r2SCAN+rVV10 gives RhSbTeO6 [P2_1] a heat of formation of -1.25 eV/atom.
r2SCAN+rVV10 gives Sb2F7 [P21/m] a heat of formation of -2.52 eV/atom.
r2SCAN+U gives ZnNiFeGaO5 [Pm] a heat of formation of -1.67 eV/atom.
DFT-r2SCAN predicts that ReMn [Pmc2_1] has a heat of formation of 0.02 eV/atom.
DFT-r2SCAN predicts that La2NbO4 [I4/m] has a heat of formation of -3.22 eV/atom.
DFT-r2SCAN gives NdS2 [Pnma] a heat of formation of -2.03 eV/atom. As measured, NdS2 (phase not stated) has a formation enthalpy of -138.8 kcal/mol (298 K).
r2SCAN+rVV10 predicts that Ir2WO7 [P21] has a heat of formation of -1.49 eV/atom.
DFT-r2SCAN predicts that quaternary Heusler TiFeCoSn has a heat of formation of -0.24 eV/atom.